Simulation summary

transition-state theory on optB88-vdW//r2SCAN+rVV10 predicts that the reaction WCl5 → WCl4* + Cl* at a full inhibitor layer of bis(dimethylamino)dimethylsilane (bound by SiMe2(NMe2)2 → SiC4H12N* + C2H6N*; 1.3 per nm²) on bare W(110) (1.48 nm² cell, gas at 10 Pa) (remark: not checked against measurements; from a constrained structure, not a true saddle; the adsorbed precursor is ionized, so this holds only at about one per cell; the rate leaves out the wait in a deeper state, so may be far too fast; the top may be a constrained point on the way into the layer; with estimated vibrations) has a log10(r_net / s⁻¹) per site at 250 °C, competing reactions neglected of 4.1, a log10(r_net / s⁻¹) per site at 400 °C, competing reactions neglected of 4.0 and a log10(r_net / s⁻¹) per site at 550 °C, competing reactions neglected of 3.9.
transition-state theory on HSE06-D3(BJ)//r2SCAN+rVV10 predicts that the reaction [C5H9O2]* + MoO2Cl2 → Cl* + [C5H9O2]MoO2Cl at a full inhibitor layer of pivalic acid (bound by tBuCOOH + OH* → C5H9O2* + H2O; 2.8 per nm²) on amorphous SiO2 with 4.1 OH/nm² (10 Pa gas pressure, 1.45 nm² cell) (remark: not checked against measurements; one patch of a glass that a learned potential made; the slab has a lower form; with estimated vibrations) has a log10(r_net / s⁻¹) per site at 250 °C, competing reactions neglected of -11.7, a log10(r_net / s⁻¹) per site at 400 °C, competing reactions neglected of -9.2 and a log10(r_net / s⁻¹) per site at 550 °C, competing reactions neglected of -7.6.
PBEsol on HSE06 geometries predicts that interstitial Ru (Ru_i) in monoclinic hafnium(IV) oxide (P2_1/c) (charge -1, spin 1/2, about C1 symmetry, nucleus: O with 4 Hf at 2.18 to 2.32 Å and 1 Ru at 2.28 Å, 2.28 Å from the atom with the most spin) (remark: this charge is never the stable one) has a ¹⁷O isotropic hyperfine coupling constant of -74.5 MHz, an anisotropic part b of the ¹⁷O hyperfine interaction (A∥ = a_iso + 2b) of -13.2 MHz, an electric quadrupole interaction constant eQV_zz/h of O-17 of -1.98 MHz and an atomic spin population (Voronoi partitioning) of 0.092 electrons.
r2SCAN on HSE06 geometries gives Pt on Ga's site in InGaZnO4 (P2/m) (Ga and Zn ordered in rows, charge 0, spin 1/2, about Cs symmetry, nucleus: O with 1 Ga at 1.83 Å, 1 Zn at 2.01 Å and 1 Pt at 2.02 Å, 2.02 Å from the atom with the most spin, mean of 2 alike) (remark: in a test radical the isotropic part was over 25% off the all-electron value) a ¹⁷O isotropic hyperfine coupling constant of -8.05 MHz and an anisotropic part b of the ¹⁷O hyperfine interaction (A∥ = a_iso + 2b) of -7.96 MHz.